Computed values

the reaction Mo((CH3)3CN)2(N(CH3)2)* → Mo((CH3)3CN)2* + N(CH3)2* on Si-terminated Mo5Si3(110) by rev-vdW-DF2 → molybdenum-nitrogen distance in the activated complex (bond being broken) 2.89 Å, rigid-slab imaginary frequency at the first-order saddle point, given as a positive number 81 cm-1, transition-state net Bader charge of the adsorbate -0.88 e, ZPE(TS) − ZPE(reactant state) -0.04 eV